PBEsol gives zincblende magnesium selenide a cell volume per atom of 26.2 Å³/atom.

r2SCAN gives substitutional Cd on the Fe site in NiPt2Fe in P4/mmm (sublattice concentration 1/8) an electronic DOS in a window of about ±0.4 eV centered on the Fermi energy of 0.556 states/eV per atom, a spin polarization near the Fermi level of -50.96 %, a net spin magnetic moment per cell of 37.5 Bohr magnetons and a largest on-site spin moment of 3.520 Bohr magnetons.

optB88-vdW gives LaAu2ZnGa in F222 (remark: doubtful: it relaxed to a cell whose proportions differ from the given one's by over 8%) an electronic DOS in a window of about ±0.4 eV centered on the Fermi energy of 0.585 states/eV per atom.

HSE06 gives Au2ScYGe2 in P3m1 an electronic DOS in a window of about ±0.2 eV centered on the Fermi energy of 0.241 states/eV per atom.